Calculated properties

1. bare Cu(111), pivalic acid adsorbed, 0.88 nm² cell, gas at 10 Pa: transition-state theory on optB88-vdW//r2SCAN+rVV10 (remark: not checked against measurements) log10 of the equilibrium site occupancy (fraction of sites) by the intact molecule at 250 °C, neglecting reactions -6.5
2. gaseous CuCl(PH3), name: chloro(phosphine)copper: PBE0-D3(BJ)//ωB97X-D3(BJ) (remark: not checked against measurements; the double hybrid and the other functionals disagree) adiabatic ionization energy 9.08 eV
3. OH-terminated amorphous HfO<sub>2</sub> (6.7 OH nm⁻²), reaction [CHO2]* + HfCp(NMe2)3 → NMe2* + [CHO2]Hf(C5H5)(NMe2)2* (HfCp(NMe2)3 = (cyclopentadienyl)tris(dimethylamido)hafnium) at a full inhibitor layer of HCOOH (bound by HCOOH + OH* → CHO2* + H2O; 6.7 per nm²), less one molecule per cell,, 1.19 nm² cell: HSE06-D3(BJ)//r2SCAN+rVV10 (remark: not checked against measurements; from a constrained structure, not a true saddle; one patch of a glass that a learned potential made; the top may be a constrained point on the way into the layer) TS energy relative to separated reactants -0.42 eV
4. titanium disilicide (Fddd, orthorhombic), C54 structure, axes b < a < c, in biaxial tension in (001), equal strains in the plane, free along its normal: DFT-r2SCAN out-of-plane strain at 0.8% biaxial strain -0.2 %, out-of-plane strain at 2% biaxial strain -0.4 %, out-of-plane strain at 4% biaxial strain -0.9 %, out-of-plane strain at 6% biaxial strain -1.5 %, out-of-plane strain at 8% biaxial strain -2.1 %, out-of-plane strain at 10% biaxial strain -2.6 %
5. gas-phase dissociative ionization e⁻ + HfCl4(py) → HfCl3(py)⁺ + Cl + 2 e⁻, py: pyridine: r2SCAN-D4//ωB97X-D3(BJ) (remark: not checked against measurements) thermodynamic energy threshold E<sub>thr</sub> at 0 K 10.33 eV
6. gas-phase dissociative electron attachment e⁻ + InMe2I → InMeI⁻ + CH3: r2SCAN-D4//ωB97X-D3(BJ) (remark: not checked against measurements) thermodynamic energy threshold E<sub>thr</sub> at 0 K 0.22 eV
7. amorphous SiO2 with 4.1 OH per nm², reaction O-H* + AlMe2(OiPr) → O-AlMe2* + iPrOH (AlMe2(OiPr) = isopropoxodimethylaluminium) at a full inhibitor layer of (dimethylamino)trimethylsilane (bound by SiMe3(NMe2) + H* → SiC3H9* + C2H7N; 2.8 per nm²), 1.45 nm² cell: r2SCAN+rVV10 (remark: one patch of a glass that a learned potential made; the slab has a lower form) TS H···O distance, shorter reacting contact 1.17 Å, longer of the two H-O distances involved in the reaction at the transition state 1.24 Å, TS Al···O distance, shorter reacting contact 1.86 Å, longer of the two Al-O distances involved in the reaction at the transition state 2.30 Å
8. β-Si<sub>3</sub>N<sub>4</sub>(0001) covered with NH<sub>2</sub> (6.0 nm⁻²) and NH (6.0 nm⁻²), band of the symmetric N-H stretch of weakly hydrogen-bonded NH2 bonded to Si (one mode per cell) at the reacting site after the step N-H* + SiMe2(NMe2)2 → N-SiMe(NMe2)2* + CH4, 1.5 nm² cell: DFT-PBEsol (remark: such values missed their lab check in r2SCAN+rVV10; the product may have lower forms) harmonic normal-mode frequency 3345 1/cm
9. amorphous InGaZnO4 of low density (5.53 g/cm³), In atom (bonded to 5 O; 3.92 Å from the defect) at an O vacancy holding one H (charge -1; as H on metal; the missing O was bonded to 1 Ga and 2 Zn; nearest metals Ga at 1.8 Å, Zn at 2.1 Å, Zn at 2.6 Å, In at 2.9 Å and Ga at 3.1 Å): DFT-r2SCAN (remark: not checked against measurements; a learned potential made the glass; the structure isn't a minimum in HSE06; it may ionize in a larger cell; metals trap two of the electrons, and in HSE06 such forms are almost never as stable as charge +1; includes a lasting rearrangement of the glass; without the cell's charged background, about 0.2 eV higher per unit of positive charge; with the core hole its sign may differ) In 1s BE shift (initial state only) vs. mean In BE of the defect-free film 0.38 eV, change in the atom's initial-state In 1s binding energy on introducing the defect 0.05 eV
10. 4H-silicon carbide, C-site S (SC), in its lowest form at each charge: DFT-HSE06 (remark: not checked against measurements) relaxation volume at charge +1, Fermi level at the top of the valence band 10.1 Å^3, defect relaxation volume in charge state +1 at E<sub>F</sub> = E<sub>CBM</sub> 10.5 Å^3, gradient of formation energy against tensile biaxial strain, (001) plane, charge +1, p-type limit (E<sub>F</sub> at VBM) -310 meV/%, strain sensitivity of the defect formation energy under [100] uniaxial tensile stress, signed minimum over orientations (q = +1, Fermi level at VBM) -128 meV/%, upper limit over orientations of the formation energy vs. tensile strain slope, uniaxial stress along [100], charge +1, Fermi energy at the valence band edge -112 meV/%
11. unsupported (101) nanosheet comprising 6 cationic layers of t-Hf<sub>0.5</sub>Zr<sub>0.5</sub>O<sub>2</sub> (P42/nmc), indexed on a 3.6 × 3.6 × 5.2 Å cell, Hf and Zr in alternate planes, bare, doped with 2 N for O and 1 O vacancy per 45 Å² cell, dopants in the second cation layer: one-shot HSE06 on r2SCAN+rVV10 orbitals and geometries (remark: the same calculation in r2SCAN+rVV10 missed its lab check; the doped film is only metastable; the doped film is only metastable with the dopants in the middle) segregation energy relative to the middle of the film (negative if favorable) -0.576 eV per N
12. the reaction AlH2F* → AlH2* + F* on Al-terminated Al3Ti(110): rev-vdW-DF2 breaking Al-F bond distance at the TS 3.05 Å, magnitude of the TS imaginary frequency with the slab atoms held fixed 121 1/cm, net Bader charge of the adsorbate at the transition state -1.49 e, ΔZPE‡ (forward) -0.03 eV
13. electron-impact cracking of GaClI gas to GaCl⁺ + I + 2e⁻: B2GP-PLYP-D3(BJ)//ωB97X-D3(BJ) (remark: not checked against measurements) thermodynamic energy threshold E<sub>thr</sub> at 0 K 10.79 eV
14. In-Ga-Zn oxide (amorphous, 2:1:3 metal atomic ratio), In atom (bonded to 6 O; 3.04 Å from the defect) at an O vacancy holding two H (charge 0; as two H on metals; the missing O was bonded to 1 In and 2 Zn; nearest metals Zn at 2.2 Å, In at 2.2 Å, Zn at 2.4 Å, In at 2.9 Å and Zn at 3.2 Å): LAK on r2SCAN geometries (remark: such values missed their lab check, which had only other elements; a learned potential made the glass) ¹¹⁵In quadrupole coupling C_Q (eQV_zz/h) -246 MHz
15. gas-phase abstraction Ru(CH3)Cp(CO)2 + H → Ru(CH2)Cp(CO)2 + H2: r2SCAN-D4//ωB97X-D3(BJ) (remark: the same calculation in ωB97M-V missed its lab check on activation energies) enthalpic barrier at 298 K from infinitely separated reactants along the doublet reaction path -3.2 kJ/mol
16. rhombohedral yttrium oxyfluoride, F-site S (SF): r2SCAN with HSE06 band edges (remark: a further charge may be stable; this method missed its lab check) highest stable defect charge state 5 e, lower end of the stable charge-state range -1 e
17. reaction Mo(NH)* → Mo* + NH* on Mo/N-terminated β-Mo2N(001): harmonic transition-state theory on RPBE//rev-vdW-DF2 (remark: the program warned about an electronic state; the saddle has no imaginary mode on a rigid slab; the barrier may be too low, as DFT didn't follow the whole path) log10(k<sub>f</sub>/s⁻¹) at 200 °C 0.5, log10(k<sub>f</sub>/s⁻¹) at 300 °C 2.5, log10(k<sub>f</sub>/s⁻¹) at 400 °C 3.9
18. O vacancy near the interface in HfO<sub>2</sub>/SiO<sub>2</sub>/Si(110), 1.0 Å into the amorphous SiO2 from interface 2, the first interface of SiO2 with HfO2, at a site bonded to 2 Hf + 1 Si: TASK (remark: one site in one model; one charge is only metastable; includes a wider rearrangement of the stack; the same calculation in HSE06 missed its lab check) trap energy E<sub>T</sub> − E<sub>V</sub> for the +2/0 transition, referenced to the Si valence band -0.21 eV
19. 2H-aluminum nitride, N-site C next to a N vacancy defect (CN–VN), charge +1, spin 1/2, about Cs symmetry, nucleus: Al with 3 N at 1.83 to 1.85 Å, with the most spin, mean of 2 alike: r2SCAN on HSE06 geometries (remark: the isotropic part lacks core polarization) ²⁷Al isotropic hyperfine coupling constant 65.8 MHz, ²⁷Al dipolar hyperfine coupling b (A<sub>∥</sub> = a<sub>iso</sub> + 2b) 12.3 MHz
20. short-circuited Pt(001)/PbTiO<sub>3</sub>(001)/Pt(001) capacitor with a tetragonal P4mm film, 13 cation planes thick, ending in TiO2, fcc Pt strained to fit the film, abrupt single-domain model: RPBE on r2SCAN+rVV10 geometries (remark: the same calculation in r2SCAN+rVV10 missed its lab check; a band edge is near the Fermi level in r2SCAN+rVV10, so carriers may spill into the film; includes any change in the interface's bonding) Φ<sub>n</sub>(P away from electrode) − Φ<sub>n</sub>(P toward electrode) 0.53 eV
21. FE Hf<sub>0.5</sub>Zr<sub>0.5</sub>O<sub>2</sub>(001) (Pca2_1) between Co-terminated CoSi<sub>2</sub>(001) plates with no voltage across them, 8 cation planes thick, ordered alloy, fluorite-type CoSi2 strained to fit the film, abrupt single-domain model, polarization counted from cubic fluorite, polarized from bottom to top, with one O vacancy in the outermost layer at the top interface, one per 53 Å², neutral cell: PBEsol on r2SCAN+rVV10 geometries (remark: not checked against measurements; the electrode is strained by up to 5.1%) uncorrected energy cost of creating a vacancy, taking O<sub>2</sub> at 0 K as the reference state 4.69 eV
22. hydrogen abstraction from H<sub>2</sub>O* by hfac* yielding OH* and Hhfac* on the (211) face of iridium, Hhfac: hexafluoroacetylacetone (enol), hfac: hexafluoroacetylacetonate: RPBE//rev-vdW-DF2 barrier height from the separately adsorbed reactants 0.75 eV
23. C<sub>2</sub>H<sub>5</sub> adlayer on the Al/Sc-terminated Al<sub>3</sub>Sc(111) surface, 1.16 nm² cell: r2SCAN+rVV10//rev-vdW-DF2 (remark: not checked against measurements; at best metastable in rev-vdW-DF2; a forced packing, past saturation) E<sub>form</sub> per adsorbate (mean, 12.1 nm⁻², reference states CH<sub>4</sub>(g), H<sub>2</sub>(g)) 3.00 eV
24. gaseous MoCl4(OtBu)⁻, triplet, anion of: (tert-butoxo)tetrachloromolybdenum: B2GP-PLYP-D3(BJ)//ωB97X-D3(BJ) (remark: the singlet is spin-contaminated, so the true gap is probably about twice this) relative electronic energy of the singlet (triplet = 0) 0.36 eV
25. clean Si(001)-2×1, reaction SiH3Cl(g) → SiH2Cl* + H* (dissociative adsorption) at neighbouring atoms of two dimers in one row (bare Ge and bare Ge), 2.36 nm² cell: transition-state theory on rev-vdW-DF2//r2SCAN+rVV10 (remark: r2SCAN+rVV10 missed its lab check on barriers; a state with two lone dangling bonds may have a lower, spin-polarized form) log k (base 10, s⁻¹) referenced to the adsorbed state, T = 800 °C 9.4, log k (base 10, s⁻¹) referenced to the adsorbed state, T = 1000 °C 9.7
26. bare TiN(100), WCl5 adsorbed on a full inhibitor layer of acetylacetone (enol) (bound by Hacac → C5H7O2* + ½ H2; 3.4 per nm²), 1.78 nm² cell: transition-state theory on optB88-vdW//r2SCAN+rVV10 (remark: not checked against measurements; each molecule is taken to wait as the bound ion; the adsorbed precursor is ionized, so this holds only at about one per cell; with estimated vibrations) Arrhenius E<sub>des</sub> for intact molecular desorption at 400 °C 1.50 eV, log10 of the first-order rate constant for molecular desorption in s⁻¹ at 250 °C 2.5, log10 of the first-order rate constant for molecular desorption in s⁻¹ at 400 °C 5.8, log10 of the first-order rate constant for molecular desorption in s⁻¹ at 550 °C 7.8
27. dissociative ionization of gaseous CHBrI into CBrI + H⁺ + 2 e⁻ by electron impact: B2GP-PLYP-D3(BJ)//ωB97X-D3(BJ) (remark: not checked against measurements) thermodynamic energy threshold E<sub>thr</sub> at 0 K 17.38 eV
28. GaAs (F-43m), interstitial Cu at the coherent twin boundary on (111), a rotation twin, charge +1: r2SCAN (VASP) QTAIM charge of Cu at the energetically most favorable site in the fault 0.2 e, minimum Cu–As separation for the most stable site within the fault 2.407 Å, QTAIM charge of Cu at a site remote from the fault 0.3 e, d<sub>min</sub>(Cu–As) far from the fault 2.489 Å
29. loss of Cl⁻ from the loosely bound GeCl<sub>2</sub>(OH<sub>2</sub>)⁻ complex to give GeCl(OH<sub>2</sub>) in the gas phase: ωB97M-V//ωB97X-D3(BJ) (remark: not checked against measurements) E<sub>diss</sub> at 0 K 1.92 eV
30. Si(001)-(2×1):H at an in-plane strain of +3.0%, reaction Si3H8(g) + H* → SiH3* + Si2H6(g) (exchange with a surface group; the molecule's Si atom gives one of its own H atoms to the leaving group, and takes the surface's) at a surface Si atom, 2.51 nm² cell: ωB97M-V//r2SCAN+rVV10 with a CCSD(T) cluster correction (remark: not checked against measurements) adsorption energy before reaction, E(adsorbed) − E(separated) -0.61 eV, overall reaction energy, from separated reactants to separated products -0.27 eV, reaction energy to the adsorbed product state, referenced to the separated reactants, before desorption -0.62 eV, desorption energy of the volatile product 0.34 eV
31. Al(C2H5)3 adsorbed on Al-terminated Al3Ta(110): rev-vdW-DF2 (remark: this method missed its lab check; some starts fell apart, so it may be short-lived) adsorption energy (negative values indicate binding) -1.42 eV, E<sub>form</sub> (ref. Al(s), CH<sub>4</sub>(g), H<sub>2</sub>(g)) 2.99 eV
32. monolayer WS<sub>2</sub> with an adsorbed Mo_2 cluster, lowest form found, unreacted with the surface: rev-vdW-DF2 (remark: the same calculation in r2SCAN+rVV10 missed its lab check) energy gain per atom on clustering of isolated adatoms (positive if clustering is favorable) 1.84 eV, single-atom removal energy, referenced to an isolated adatom on the surface 3.69 eV, formation energy per atom relative to the bulk metal 3.91 eV, binding energy per atom relative to free atoms (positive = bound) 2.85 eV